First-principles data

Ga3AlN3Sb (#156) / SG4 / average DOS within approximately ±0.2 eV of the Fermi level: 0.175 states/eV per atom